DFT results

Calculations on a-W<sub>58</sub>Ir<sub>37</sub>Fe<sub>5</sub> with DFT (r2SCAN) (remark: a learned potential made the glass) yield a density of 19.26 g/cm³, a mean coordination of 12.2, a mean bond length of 2.799 Å and a formation energy of 0.124 eV/atom.
With r²SCAN+rVV10, we obtain for non-crystalline Zr<sub>0.37</sub>La<sub>0.36</sub>Hf<sub>0.27</sub>O<sub>1.108</sub>N<sub>0.475</sub> (remark: a learned potential made the glass) a density of 6.810 g/cm³, a Young's modulus of 108 GPa, a mean coordination of the cations of 6.06, a mean bond length of 2.286 Å and a formation energy of -3.06 eV/atom.
With r²SCAN+rVV10, we obtain for amorphous Ta55Si31Al14 oxide (remark: a learned potential made the glass) a density of 5.364 g/cm³, a Young's modulus of 77.8 GPa, a mean coordination of the cations of 4.80, a mean bond length of 1.837 Å and a formation energy of -3.01 eV/atom.
With DFT (r2SCAN), we obtain for a-Ti<sub>58</sub>Mo<sub>24</sub>W<sub>6</sub>Si<sub>12</sub> (remark: a learned potential made the glass) a density of 6.662 g/cm³, a mean coordination of 12.4, a mean bond length of 2.860 Å and a formation energy of -0.0823 eV/atom.